Relaxed structures from a DFT study of these cases:
- trimethylindium adsorbed on a full inhibitor layer of (dimethylamino)trimethylsilane (bound by SiMe3(NMe2) + H* → SiC3H9* + C2H7N; 2.5 per nm²) on amorphous HfO2 with 6.7 OH per nm²
- the reaction O-H* + InMe3 → O-InMe2* + CH4 (InMe3 = trimethylindium) at a full inhibitor layer of (dimethylamino)trimethylsilane (bound by SiMe3(NMe2) + H* → SiC3H9* + C2H7N; 2.5 per nm²) on amorphous HfO2 with 6.7 OH per nm²
- the reaction O-[C3H9Si]* + InMe3 → O-InMe2* + [C3H9Si]Me (InMe3 = trimethylindium) at a full inhibitor layer of (dimethylamino)trimethylsilane (bound by SiMe3(NMe2) + H* → SiC3H9* + C2H7N; 2.5 per nm²) on amorphous HfO2 with 6.7 OH per nm²
- trimethylindium adsorbed on a full inhibitor layer of (dimethylamino)trimethylsilane (bound by SiMe3(NMe2) + H* → SiC3H9* + C2H7N; 2.5 per nm²), less one molecule per cell, on amorphous HfO2 with 6.7 OH per nm²
- the reaction O-H* + InMe3 → O-InMe2* + CH4 (InMe3 = trimethylindium) at a full inhibitor layer of (dimethylamino)trimethylsilane (bound by SiMe3(NMe2) + H* → SiC3H9* + C2H7N; 2.5 per nm²), less one molecule per cell, on amorphous HfO2 with 6.7 OH per nm²
- the reaction O-[C3H9Si]* + InMe3 → O-InMe2* + [C3H9Si]Me (InMe3 = trimethylindium) at a full inhibitor layer of (dimethylamino)trimethylsilane (bound by SiMe3(NMe2) + H* → SiC3H9* + C2H7N; 2.5 per nm²), less one molecule per cell, on amorphous HfO2 with 6.7 OH per nm²

They can include metastable forms and reference structures, such as a clean host or a free molecule. Learned potentials proposed many of the starting structures, and made any amorphous part.

A slab (C12H47Hf28InO63Si3), relaxed in r2SCAN+rVV10 with the first 49 atoms held:
154
Lattice="11.0452 0 0 -0.3012 10.8186 0 0 0 30" pbc="T T F"
H 3.936 6.808 6
O 4.147 7.473 6.655
H 0.503 1.544 7.021
H 2.618 3.776 7.005
O 1.034 0.885 7.479
O 1.971 3.436 7.627
H 6.892 8.544 7.691
O 1.544 9.102 7.87
O 9.528 8.735 8.066
Hf 3.057 7.979 8.209
H 4.377 10.627 8.22
O 2.018 6.307 8.3
O 4.565 9.685 8.312
O 6.901 8.257 8.61
Hf -0.088 9.996 8.559
O 10.165 4.413 8.75
Hf 2.333 1.742 8.914
O 4.261 1.958 8.916
Hf 1.026 4.792 8.981
H 6.879 6.044 8.958
O 9.872 0.572 9.287
O 6.962 5.309 9.578
O 7.571 2.533 9.751
Hf 8.725 8.243 9.782
O 1.72 0.124 9.932
Hf 5.617 9.168 10.042
O 1.548 3.061 10.13
Hf 8.717 4.309 10.109
O 3.958 7.954 10.117
Hf 5.618 2.347 10.356
O 9.403 6.454 10.389
O 10.53 9.066 10.431
O 5.564 0.263 10.567
Hf 8.797 1.012 10.78
O 7.66 9.826 10.836
O 0.983 5.385 10.872
O 5.046 4.194 10.951
O 6.887 7.56 10.973
O 9.74 2.813 11.216
Hf 6.206 5.764 11.69
O 1.466 8.172 11.661
Hf 0.733 10.249 11.7
Hf -0.152 6.857 11.828
Hf 0.517 3.438 11.92
O 7.726 4.499 11.956
O 4.279 2.079 12.061
O 6.846 1.814 12.203
Hf 3.387 7.977 12.179
O 5.192 9.052 12.168
O 9.97 0.178 12.261
O 4.165 6.122 12.349
O 0.993 1.49 12.355
Hf 5.18 0.312 12.641
O 10.29 5.044 12.596
O 2.787 10.206 12.569
Hf 4.033 3.96 12.816
O 9.394 8.106 12.78
Hf 7.362 8.69 12.751
O 2.064 3.987 13.166
O 6.728 6.884 13.466
O 6.707 10.463 13.492
Hf 7.488 3.141 13.588
O 5.805 4.301 13.591
O 0.452 9.897 13.745
O 0.39 6.897 13.913
Hf 10.778 1.064 14
O -0.066 3.154 14.221
O 2.984 8.129 14.238
O 8.848 1.732 14.319
O 4.503 0.03 14.552
Hf 10.237 5.148 14.576
Hf 10.106 8.596 14.712
Hf 2.271 10.108 14.749
O 8.296 4.681 14.83
O 7.919 8.749 14.849
O 6.483 1.875 14.934
O 3.856 2.787 14.884
H 5.76 4.863 14.928
O 1.544 1.237 15.089
Hf 1.872 3.341 15.136
O 3.24 5.223 15.101
Hf 7.874 0.146 15.171
Hf 1.942 6.784 15.346
Hf 7.442 6.654 15.378
O 9.589 10.509 15.365
O 9.476 6.834 15.569
O 0.78 5.059 15.791
O 5.866 5.306 15.85
O 0.987 8.629 15.939
Hf 4.856 1.45 15.958
O 3.095 10.814 16.679
O 6.639 0.217 16.868
Hf 4.208 4.874 16.921
O 6.818 7.453 17.061
O 2.542 3.546 17.207
O 2.984 6.625 17.152
H 10.668 2.643 17.294
H 2.803 0.091 17.431
O 5.135 2.963 17.434
H 0.709 0.729 17.543
H 10.123 0.138 17.744
H 6.217 6.988 17.655
H 6.018 3.075 17.804
H 10.454 4.312 17.864
H 10.669 6.318 17.889
H 2.992 7.173 17.946
H 8.289 2.332 17.969
C 10.859 3.334 18.118
H 9.266 7.347 18.131
C 0.078 0.094 18.164
In 0.527 8.879 18.201
H 8.492 9.36 18.264
Si 6.985 0.237 18.508
C 10.284 7.159 18.461
Si 1.605 3.484 18.597
O 4.993 5.567 18.614
H 3.32 8.913 18.558
C 7.857 1.862 18.857
H 10.302 2.954 18.975
C 7.743 9.623 19.009
H 7.887 4.794 19.102
H 1.359 5.9 19.136
H 0.052 0.504 19.175
H 4.722 0.996 19.216
H 2.304 1.126 19.187
C 2.471 8.743 19.225
H 7.133 8.733 19.153
H 7.19 2.584 19.335
C 5.429 0.22 19.513
H 7.923 6.485 19.549
H 10.269 6.881 19.517
H 4.621 10.078 19.47
H 8.679 1.703 19.558
C 1.774 5.025 19.629
C 2.227 2.096 19.675
H 2.607 7.795 19.749
H 2.805 5.239 19.912
C 7.561 5.507 19.864
H 8.267 9.851 19.942
H 2.51 9.526 19.985
H 3.209 2.359 20.069
Si 5.713 5.528 20.092
H 1.558 1.969 20.532
H 5.314 3.086 20.47
H 5.409 7.958 20.53
H 5.692 0.405 20.56
H 1.203 4.869 20.551
H 8.074 5.25 20.795
C 5.196 4.003 21.05
C 5.238 7.035 21.088
H 4.157 4.054 21.382
H 4.186 7.02 21.381
H 5.819 3.908 21.944
H 5.837 7.084 22.002

A slab (C9H38Hf28O63Si3), relaxed in r2SCAN+rVV10 with the first 49 atoms held:
141
Lattice="11.0452 0 0 -0.3012 10.8186 0 0 0 30" pbc="T T F"
H 3.936 6.808 6
O 4.147 7.473 6.655
H 0.503 1.544 7.021
H 2.618 3.776 7.005
O 1.034 0.885 7.479
O 1.971 3.436 7.627
H 6.892 8.544 7.691
O 1.544 9.102 7.87
O 9.528 8.735 8.066
Hf 3.057 7.979 8.209
H 4.377 10.627 8.22
O 2.018 6.307 8.3
O 4.565 9.685 8.312
O 6.901 8.257 8.61
Hf -0.088 9.996 8.559
O 10.165 4.413 8.75
Hf 2.333 1.742 8.914
O 4.261 1.958 8.916
Hf 1.026 4.792 8.981
H 6.879 6.044 8.958
O 9.872 0.572 9.287
O 6.962 5.309 9.578
O 7.571 2.533 9.751
Hf 8.725 8.243 9.782
O 1.72 0.124 9.932
Hf 5.617 9.168 10.042
O 1.548 3.061 10.13
Hf 8.717 4.309 10.109
O 3.958 7.954 10.117
Hf 5.618 2.347 10.356
O 9.403 6.454 10.389
O 10.53 9.066 10.431
O 5.564 0.263 10.567
Hf 8.797 1.012 10.78
O 7.66 9.826 10.836
O 0.983 5.385 10.872
O 5.046 4.194 10.951
O 6.887 7.56 10.973
O 9.74 2.813 11.216
Hf 6.206 5.764 11.69
O 1.466 8.172 11.661
Hf 0.733 10.249 11.7
Hf -0.152 6.857 11.828
Hf 0.517 3.438 11.92
O 7.726 4.499 11.956
O 4.279 2.079 12.061
O 6.846 1.814 12.203
Hf 3.387 7.977 12.179
O 5.192 9.052 12.168
O 9.961 0.182 12.264
O 4.172 6.122 12.345
O 0.994 1.492 12.351
Hf 5.176 0.305 12.643
O 10.287 5.045 12.596
O 2.784 10.194 12.568
Hf 4.037 3.958 12.809
O 9.403 8.102 12.799
Hf 7.379 8.694 12.753
O 2.068 4.002 13.154
O 6.738 6.891 13.469
O 6.708 10.463 13.494
Hf 7.489 3.145 13.582
O 5.808 4.31 13.588
O 0.439 9.914 13.733
O 0.383 6.883 13.922
Hf 10.777 1.069 13.994
O -0.067 3.162 14.205
O 2.995 8.108 14.245
O 8.849 1.739 14.312
O 4.497 0.021 14.554
Hf 10.236 5.16 14.581
O 8.295 4.693 14.83
Hf 10.137 8.61 14.753
Hf 2.249 10.081 14.758
O 6.484 1.886 14.94
O 3.863 2.804 14.856
H 5.762 4.865 14.925
O 7.933 8.763 14.862
O 1.544 1.241 15.083
Hf 1.862 3.342 15.11
O 3.213 5.237 15.131
Hf 7.889 0.148 15.17
Hf 7.444 6.661 15.373
Hf 1.898 6.827 15.381
O 9.609 10.533 15.399
O 9.48 6.841 15.624
O 0.76 5.043 15.817
Hf 4.844 1.454 15.931
O 5.86 5.3 15.852
O 0.987 8.644 15.871
O 3.376 0.001 16.682
O 6.648 0.215 16.848
Hf 4.181 4.859 16.891
O 6.764 7.477 17.034
O 2.537 3.457 17.168
O 2.925 6.593 17.214
H -0.017 1.65 17.256
H 2.74 0.154 17.386
H 10.369 3.298 17.419
O 5.103 2.954 17.451
H 6.126 7 17.584
H 6.001 3.041 17.79
C 10.948 2.518 17.92
H 8.33 8.782 17.946
H 3.035 7.13 18.003
H 7.636 4.11 18.101
H 9.112 10.375 18.113
Si 6.666 10.571 18.424
Si 1.58 3.117 18.488
O 5.01 5.661 18.546
C 8.324 9.72 18.5
H 8.24 5.678 18.588
H 5.07 8.673 18.564
H 10.375 2.198 18.797
H 0.914 5.444 18.937
H 4.3 10.222 18.923
H 7.904 1.969 19.044
C 7.725 4.786 18.957
C 5.203 9.626 19.076
H 1.983 0.762 19.231
H 3.468 1.726 19.325
C 7.155 1.293 19.465
C 2.387 1.747 19.483
C 1.412 4.66 19.514
H 8.575 9.504 19.543
H 6.223 1.845 19.588
H 8.378 4.305 19.69
Si 6.099 5.335 19.73
H 2.386 5.041 19.833
H 6.958 7.628 20.11
H 5.305 9.439 20.147
H 4.85 3.266 20.359
H 0.82 4.467 20.412
H 7.497 1.02 20.468
H 2.215 1.888 20.553
C 6.503 6.855 20.732
C 5.342 4.08 20.894
H 5.617 7.276 21.212
H 4.581 4.572 21.506
H 7.218 6.596 21.518
H 6.079 3.643 21.57

A slab (C12H47Hf28InO63Si3), relaxed in r2SCAN+rVV10 with the first 49 atoms held:
154
Lattice="11.0452 0 0 -0.3012 10.8186 0 0 0 30" pbc="T T F"
H 3.936 6.808 6
O 4.147 7.473 6.655
H 0.503 1.544 7.021
H 2.618 3.776 7.005
O 1.034 0.885 7.479
O 1.971 3.436 7.627
H 6.892 8.544 7.691
O 1.544 9.102 7.87
O 9.528 8.735 8.066
Hf 3.057 7.979 8.209
H 4.377 10.627 8.22
O 2.018 6.307 8.3
O 4.565 9.685 8.312
O 6.901 8.257 8.61
Hf -0.088 9.996 8.559
O 10.165 4.413 8.75
Hf 2.333 1.742 8.914
O 4.261 1.958 8.916
Hf 1.026 4.792 8.981
H 6.879 6.044 8.958
O 9.872 0.572 9.287
O 6.962 5.309 9.578
O 7.571 2.533 9.751
Hf 8.725 8.243 9.782
O 1.72 0.124 9.932
Hf 5.617 9.168 10.042
O 1.548 3.061 10.13
Hf 8.717 4.309 10.109
O 3.958 7.954 10.117
Hf 5.618 2.347 10.356
O 9.403 6.454 10.389
O 10.53 9.066 10.431
O 5.564 0.263 10.567
Hf 8.797 1.012 10.78
O 7.66 9.826 10.836
O 0.983 5.385 10.872
O 5.046 4.194 10.951
O 6.887 7.56 10.973
O 9.74 2.813 11.216
Hf 6.206 5.764 11.69
O 1.466 8.172 11.661
Hf 0.733 10.249 11.7
Hf -0.152 6.857 11.828
Hf 0.517 3.438 11.92
O 7.726 4.499 11.956
O 4.279 2.079 12.061
O 6.846 1.814 12.203
Hf 3.387 7.977 12.179
O 5.192 9.052 12.168
O 9.976 0.176 12.269
O 0.999 1.491 12.371
O 4.169 6.131 12.352
Hf 5.189 0.322 12.641
O 10.288 5.038 12.599
O 2.79 10.215 12.574
O 9.379 8.103 12.748
Hf 7.343 8.684 12.743
Hf 4.032 3.957 12.835
O 2.053 3.994 13.148
O 6.732 6.879 13.464
O 6.72 10.467 13.477
Hf 7.491 3.158 13.585
O 5.81 4.3 13.61
O 0.465 9.903 13.742
O 0.372 6.906 13.909
Hf 10.793 1.068 14.012
O -0.054 3.161 14.238
O 2.984 8.143 14.25
O 8.863 1.74 14.319
Hf 10.265 5.171 14.582
Hf 10.105 8.582 14.646
O 4.24 10.817 14.554
Hf 2.306 10.107 14.723
O 3.825 2.698 14.763
O 8.308 4.711 14.843
O 7.922 8.741 14.84
O 6.499 1.878 14.935
H 5.688 4.95 14.967
O 3.272 5.144 15.047
O 1.532 1.229 15.133
Hf 1.89 3.344 15.123
Hf 7.891 0.15 15.152
Hf 2.04 6.733 15.401
Hf 7.465 6.656 15.385
O 9.606 10.495 15.399
O 9.507 6.86 15.608
O 0.797 5.054 15.807
Hf 4.849 1.491 15.925
O 5.809 5.427 15.856
O 0.945 8.635 15.931
O 3.417 0.004 16.679
O 6.703 0.194 16.854
Hf 4.153 5.057 17.002
O 2.967 6.664 17.133
O 2.588 3.572 17.203
O 7.008 7.352 17.172
H 2.771 0.226 17.356
H 10.779 2.597 17.395
O 5.148 3.013 17.351
H 0.931 0.679 17.563
H 6.072 3.198 17.553
H 6.358 6.921 17.74
H 10.325 0.262 17.926
In 0.269 8.824 17.938
H 8.512 9.251 17.945
H 0.087 6.166 18
H 10.508 4.21 18.057
C 0.31 0.089 18.232
H 9.538 6.913 18.195
H 8.425 2.122 18.27
C -0.076 3.244 18.255
Si 7.029 0.075 18.48
C 10.575 6.933 18.527
Si 1.74 3.452 18.637
O 5.107 5.507 18.709
C 7.993 9.566 18.853
C 7.737 1.722 19.021
H 4.708 9.6 18.976
H 2.56 1.104 19.14
H 10.458 2.797 19.11
H 6.959 2.467 19.191
H 8.032 4.694 19.176
H 1.917 5.896 19.163
H 7.509 8.666 19.229
H 0.433 0.404 19.264
H 4.715 0.501 19.256
H 2.677 8.204 19.325
C 5.145 10.519 19.372
C 2.487 2.065 19.642
H 8.039 6.402 19.582
H 10.63 6.78 19.603
H 8.721 9.916 19.588
C 1.971 4.96 19.713
H 3.496 2.368 19.924
C 7.703 5.423 19.921
H 8.296 1.633 19.956
H 1.967 9.696 20.051
H 2.929 4.934 20.231
Si 5.851 5.423 20.16
C 2.333 8.689 20.244
H 5.323 10.386 20.444
H 1.181 4.959 20.472
H 1.923 1.909 20.567
H 5.466 2.968 20.554
H 5.567 7.837 20.687
H 1.556 8.086 20.712
H 8.22 5.196 20.858
H 3.185 8.769 20.915
C 5.384 3.887 21.135
C 5.389 6.897 21.213
H 4.371 3.935 21.54
H 4.333 6.861 21.489
H 6.066 3.793 21.985
H 5.974 6.911 22.137

A slab (C11H43Hf28InO63Si3), relaxed in r2SCAN+rVV10 with the first 49 atoms held:
149
Lattice="11.0452 0 0 -0.3012 10.8186 0 0 0 30" pbc="T T F"
H 3.936 6.808 6
O 4.147 7.473 6.655
H 0.503 1.544 7.021
H 2.618 3.776 7.005
O 1.034 0.885 7.479
O 1.971 3.436 7.627
H 6.892 8.544 7.691
O 1.544 9.102 7.87
O 9.528 8.735 8.066
Hf 3.057 7.979 8.209
H 4.377 10.627 8.22
O 2.018 6.307 8.3
O 4.565 9.685 8.312
O 6.901 8.257 8.61
Hf -0.088 9.996 8.559
O 10.165 4.413 8.75
Hf 2.333 1.742 8.914
O 4.261 1.958 8.916
Hf 1.026 4.792 8.981
H 6.879 6.044 8.958
O 9.872 0.572 9.287
O 6.962 5.309 9.578
O 7.571 2.533 9.751
Hf 8.725 8.243 9.782
O 1.72 0.124 9.932
Hf 5.617 9.168 10.042
O 1.548 3.061 10.13
Hf 8.717 4.309 10.109
O 3.958 7.954 10.117
Hf 5.618 2.347 10.356
O 9.403 6.454 10.389
O 10.53 9.066 10.431
O 5.564 0.263 10.567
Hf 8.797 1.012 10.78
O 7.66 9.826 10.836
O 0.983 5.385 10.872
O 5.046 4.194 10.951
O 6.887 7.56 10.973
O 9.74 2.813 11.216
Hf 6.206 5.764 11.69
O 1.466 8.172 11.661
Hf 0.733 10.249 11.7
Hf -0.152 6.857 11.828
Hf 0.517 3.438 11.92
O 7.726 4.499 11.956
O 4.279 2.079 12.061
O 6.846 1.814 12.203
Hf 3.387 7.977 12.179
O 5.192 9.052 12.168
O 9.978 0.173 12.259
O 1.006 1.486 12.357
O 4.166 6.131 12.353
Hf 5.193 0.318 12.647
O 10.274 5.039 12.59
O 2.789 10.208 12.581
Hf 4.035 3.947 12.83
O 9.399 8.108 12.789
Hf 7.369 8.684 12.751
O 2.053 4.024 13.152
O 6.743 6.886 13.468
O 6.723 10.461 13.485
Hf 7.466 3.163 13.588
O 5.797 4.325 13.623
O 0.464 9.88 13.751
O 0.381 6.874 13.904
Hf 10.775 1.058 13.993
O -0.067 3.14 14.186
O 2.996 8.128 14.245
O 8.844 1.746 14.32
O 4.53 0.007 14.56
Hf 10.227 5.141 14.571
O 3.811 2.701 14.724
Hf 10.124 8.593 14.728
Hf 2.298 10.092 14.735
O 6.462 1.875 14.9
O 8.275 4.693 14.867
O 7.92 8.748 14.87
H 5.64 5.016 15.025
O 1.525 1.215 15.103
Hf 1.872 3.305 15.099
O 3.268 5.163 15.094
Hf 7.885 0.159 15.163
Hf 1.98 6.704 15.287
Hf 7.456 6.679 15.398
O 9.603 10.516 15.371
O 9.494 6.831 15.581
O 0.766 4.991 15.776
Hf 4.831 1.51 15.92
O 5.756 5.505 15.902
O 0.954 8.568 15.962
O 3.402 0.004 16.664
O 6.701 0.305 16.873
Hf 4.081 5.061 17.027
O 2.611 3.485 17.167
O 2.705 6.637 17.186
O 7.018 7.437 17.176
O 5.17 3.129 17.263
H 2.782 0.089 17.394
H 6.103 3.319 17.42
H 0.563 1.182 17.505
H 10.735 2.702 17.699
H 6.419 6.983 17.779
H 8.454 9.061 17.919
H 9.375 10.586 17.877
H 10.449 5.737 17.968
In 1.1 7.884 18.098
C 0.396 2.02 18.188
H 9.5 7.213 18.163
Si 7.257 0.109 18.436
C 8.59 10.034 18.397
C 10.392 6.688 18.497
H 8.148 2.431 18.563
Si 1.964 2.94 18.607
O 4.889 5.601 18.76
H 5.393 9.088 18.835
H 3.635 1.072 18.919
H 10.952 1.64 19.088
H 2.941 9.644 19.087
C 7.5 1.805 19.186
H 1.313 10.371 19.152
H 6.548 2.322 19.321
C 1.895 9.461 19.314
H 0.742 4.949 19.409
H 8.929 9.857 19.423
C 5.714 9.957 19.414
C 3.243 1.911 19.489
H 10.314 6.518 19.572
H 4.089 2.558 19.73
C 1.607 4.375 19.733
H 4.835 10.554 19.664
H 2.464 5.051 19.784
H 7.24 7.456 19.794
H 7.76 5.786 19.94
H 7.974 1.73 20.169
Si 5.319 5.922 20.313
H 2.845 1.511 20.425
C 7.083 6.536 20.359
H 1.804 9.191 20.366
H 6.144 9.601 20.353
H 4.057 8.068 20.452
H 1.416 4.013 20.748
H 5.87 3.582 21.016
C 4.15 7.172 21.064
H 3.151 6.75 21.199
C 5.234 4.389 21.383
H 7.392 6.717 21.392
H 4.216 4.007 21.481
H 4.508 7.481 22.051
H 5.582 4.643 22.389

A slab (C9H38Hf28O63Si3), relaxed in r2SCAN+rVV10 with the first 49 atoms held:
141
Lattice="11.0452 0 0 -0.3012 10.8186 0 0 0 30" pbc="T T F"
H 3.936 6.808 6
O 4.147 7.473 6.655
H 0.503 1.544 7.021
H 2.618 3.776 7.005
O 1.034 0.885 7.479
O 1.971 3.436 7.627
H 6.892 8.544 7.691
O 1.544 9.102 7.87
O 9.528 8.735 8.066
Hf 3.057 7.979 8.209
H 4.377 10.627 8.22
O 2.018 6.307 8.3
O 4.565 9.685 8.312
O 6.901 8.257 8.61
Hf -0.088 9.996 8.559
O 10.165 4.413 8.75
Hf 2.333 1.742 8.914
O 4.261 1.958 8.916
Hf 1.026 4.792 8.981
H 6.879 6.044 8.958
O 9.872 0.572 9.287
O 6.962 5.309 9.578
O 7.571 2.533 9.751
Hf 8.725 8.243 9.782
O 1.72 0.124 9.932
Hf 5.617 9.168 10.042
O 1.548 3.061 10.13
Hf 8.717 4.309 10.109
O 3.958 7.954 10.117
Hf 5.618 2.347 10.356
O 9.403 6.454 10.389
O 10.53 9.066 10.431
O 5.564 0.263 10.567
Hf 8.797 1.012 10.78
O 7.66 9.826 10.836
O 0.983 5.385 10.872
O 5.046 4.194 10.951
O 6.887 7.56 10.973
O 9.74 2.813 11.216
Hf 6.206 5.764 11.69
O 1.466 8.172 11.661
Hf 0.733 10.249 11.7
Hf -0.152 6.857 11.828
Hf 0.517 3.438 11.92
O 7.726 4.499 11.956
O 4.279 2.079 12.061
O 6.846 1.814 12.203
Hf 3.387 7.977 12.179
O 5.192 9.052 12.168
O 9.965 0.185 12.263
O 4.173 6.123 12.346
O 0.998 1.493 12.351
Hf 5.181 0.306 12.645
O 10.282 5.044 12.592
O 2.784 10.195 12.572
Hf 4.038 3.955 12.81
O 9.401 8.105 12.805
Hf 7.375 8.682 12.758
O 2.067 4.014 13.151
O 6.741 6.884 13.476
O 6.717 10.459 13.487
Hf 7.48 3.151 13.581
O 5.803 4.318 13.599
O 0.439 9.911 13.731
O 0.387 6.877 13.914
Hf 10.778 1.069 13.99
O -0.064 3.16 14.198
O 2.995 8.102 14.244
O 8.849 1.749 14.316
O 4.505 0.002 14.558
Hf 10.234 5.157 14.576
O 3.852 2.788 14.827
O 8.289 4.7 14.843
Hf 10.138 8.612 14.754
Hf 2.25 10.079 14.756
O 6.47 1.876 14.91
O 7.916 8.752 14.884
H 5.73 4.907 14.951
O 1.546 1.234 15.078
Hf 1.862 3.343 15.103
Hf 7.887 0.158 15.16
O 3.202 5.224 15.151
Hf 7.461 6.661 15.397
Hf 1.894 6.821 15.374
O 9.604 10.531 15.386
O 9.496 6.84 15.614
O 0.751 5.035 15.817
Hf 4.836 1.459 15.919
O 5.83 5.347 15.872
O 0.983 8.642 15.867
O 3.383 0 16.687
O 6.667 0.259 16.85
Hf 4.165 4.868 16.927
O 2.534 3.443 17.164
O 2.909 6.612 17.215
O 6.913 7.372 17.159
H 0.11 1.426 17.257
H 10.393 3.031 17.252
H 2.743 0.163 17.385
O 5.11 2.964 17.413
H 6.332 6.864 17.737
C -0.055 2.333 17.846
H 5.987 3.076 17.794
H 2.946 7.14 18.015
H 8.357 8.904 17.991
H 9.204 10.471 18.042
Si 6.759 10.733 18.434
Si 1.542 3.088 18.454
C 8.408 9.872 18.495
H 5.239 8.824 18.574
H 10.388 2.052 18.717
H 0.667 5.369 18.735
O 4.885 5.536 18.666
H 7.833 2.257 18.837
H 4.44 10.298 19.143
C 5.376 9.733 19.163
H 2.192 0.814 19.277
C 7.211 1.531 19.372
C 1.187 4.659 19.383
H 3.499 1.983 19.516
H 8.69 9.693 19.537
C 2.416 1.848 19.554
H 6.234 1.979 19.564
H 2.11 5.132 19.725
H 7.038 7.454 19.899
H 7.62 5.808 20.099
H 3.702 7.899 20.235
H 5.58 9.454 20.199
H 7.683 1.363 20.344
H 0.564 4.47 20.261
Si 5.153 5.85 20.251
C 6.88 6.53 20.457
H 2.102 1.962 20.595
C 3.879 7.06 20.91
H 5.783 3.564 21.018
H 4.034 3.798 21.103
H 2.921 6.574 21.106
C 5 4.284 21.261
H 7.093 6.728 21.511
H 4.221 7.485 21.858
H 5.082 4.512 22.327

A slab (C12H47Hf28InO63Si3), relaxed in r2SCAN+rVV10 with the first 49 atoms held:
154
Lattice="11.0452 0 0 -0.3012 10.8186 0 0 0 30" pbc="T T F"
H 3.936 6.808 6
O 4.147 7.473 6.655
H 0.503 1.544 7.021
H 2.618 3.776 7.005
O 1.034 0.885 7.479
O 1.971 3.436 7.627
H 6.892 8.544 7.691
O 1.544 9.102 7.87
O 9.528 8.735 8.066
Hf 3.057 7.979 8.209
H 4.377 10.627 8.22
O 2.018 6.307 8.3
O 4.565 9.685 8.312
O 6.901 8.257 8.61
Hf -0.088 9.996 8.559
O 10.165 4.413 8.75
Hf 2.333 1.742 8.914
O 4.261 1.958 8.916
Hf 1.026 4.792 8.981
H 6.879 6.044 8.958
O 9.872 0.572 9.287
O 6.962 5.309 9.578
O 7.571 2.533 9.751
Hf 8.725 8.243 9.782
O 1.72 0.124 9.932
Hf 5.617 9.168 10.042
O 1.548 3.061 10.13
Hf 8.717 4.309 10.109
O 3.958 7.954 10.117
Hf 5.618 2.347 10.356
O 9.403 6.454 10.389
O 10.53 9.066 10.431
O 5.564 0.263 10.567
Hf 8.797 1.012 10.78
O 7.66 9.826 10.836
O 0.983 5.385 10.872
O 5.046 4.194 10.951
O 6.887 7.56 10.973
O 9.74 2.813 11.216
Hf 6.206 5.764 11.69
O 1.466 8.172 11.661
Hf 0.733 10.249 11.7
Hf -0.152 6.857 11.828
Hf 0.517 3.438 11.92
O 7.726 4.499 11.956
O 4.279 2.079 12.061
O 6.846 1.814 12.203
Hf 3.387 7.977 12.179
O 5.192 9.052 12.168
O 9.968 0.184 12.259
O 4.166 6.124 12.341
O 0.992 1.498 12.358
Hf 5.178 0.306 12.642
O 10.276 5.038 12.589
O 2.782 10.202 12.565
Hf 4.027 3.96 12.806
O 9.404 8.097 12.814
Hf 7.374 8.679 12.763
O 2.06 3.997 13.16
O 6.733 6.882 13.473
O 6.718 10.458 13.491
Hf 7.468 3.146 13.581
O 5.796 4.309 13.59
O 0.436 9.911 13.73
O 0.403 6.848 13.914
Hf 10.775 1.071 13.993
O 3.016 8.127 14.242
O 8.849 1.745 14.297
O -0.057 3.17 14.252
O 4.505 0.017 14.548
Hf 10.22 5.141 14.568
O 3.866 2.779 14.846
O 8.285 4.699 14.835
Hf 10.137 8.61 14.761
Hf 2.25 10.104 14.755
O 6.49 1.875 14.94
O 7.907 8.744 14.891
H 5.702 4.908 14.967
O 1.553 1.222 15.078
Hf 1.902 3.31 15.142
O 3.173 5.236 15.12
Hf 7.885 0.158 15.165
Hf 1.924 6.854 15.344
Hf 7.447 6.648 15.4
O 9.599 10.527 15.383
O 9.49 6.831 15.606
Hf 4.852 1.442 15.945
O 0.693 5.079 15.913
O 5.804 5.347 15.876
O 0.979 8.648 15.86
O 3.089 10.807 16.674
O 6.632 0.207 16.845
Hf 4.106 4.842 16.945
H 10.739 1.849 17.091
H 9.395 3.015 17.067
O 2.47 3.57 17.148
O 2.916 6.645 17.188
O 6.95 7.319 17.189
H 2.747 0.156 17.372
O 5.069 2.94 17.436
C 10.253 2.656 17.644
H 6.347 6.815 17.747
H 5.896 3.047 17.915
In 0.597 4.29 17.984
H 2.961 7.185 17.98
H 8.392 8.887 17.981
H 9.115 10.513 18.111
H 5.187 8.605 18.429
Si 6.653 10.591 18.425
C 8.354 9.838 18.516
H 9.895 2.255 18.593
O 4.846 5.525 18.678
H 0.691 0.556 18.837
H 0.439 6.842 18.807
H 2.301 1.292 18.857
C 5.283 9.499 19.047
H 4.335 10.044 19.02
H 7.576 2.114 19.069
H 1.793 10.368 19.206
C 1.659 0.546 19.341
C 0.727 5.937 19.346
C 6.94 1.322 19.478
H 5.925 1.709 19.594
H 8.618 9.642 19.561
H 1.746 6.043 19.71
H 7.074 7.35 19.949
H 7.654 5.693 19.95
H 5.467 9.197 20.081
H 0.056 5.793 20.192
Si 5.202 5.716 20.262
C 6.944 6.376 20.424
H 7.312 1.098 20.482
H 3.667 7.698 20.465
H 1.808 3.397 20.844
H 4.218 3.512 20.837
H 0.096 2.965 20.935
H 5.977 3.451 20.97
C 3.979 6.868 21.102
Si 1.524 0.941 21.167
C 5.101 4.075 21.155
C 1.084 2.755 21.355
H 3.083 6.33 21.421
H 10.255 0.116 21.508
H 3.986 1.132 21.481
H 7.226 6.47 21.477
H 0.077 9.643 21.779
H 3.112 10.337 21.906
C -0.115 10.706 21.942
C 3.176 0.584 21.971
H 4.429 7.302 22
H 5.024 4.224 22.236
H 1.064 3.063 22.403
H 0.118 0.052 23.02
H 3.183 0.864 23.027
